{"formula": "Sn2ZnO3", "sg": "P21/m", "case": "sheet, 2 layers", "xc": "PBE+D3(BJ)", "valence band maximum below the vacuum level [eV]": 4.3}